First-principles data

| formula | space group | method | result |
|---|---|---|---|
| Ba8Fe8O21 | P1 | HSE | computed band gap 1.37 eV |
| Ca2NiPt4Ga3 | P-4m2 | r²SCAN | net moment 0.02 μB/atom |
| Sc5Se4S | I4/m, #87 | r²SCAN | bulk modulus 86 GPa |
| ZnInSnCl5 | C2/c, #15 | r²SCAN+rVV10 | mean electron mass 1.60 m_e |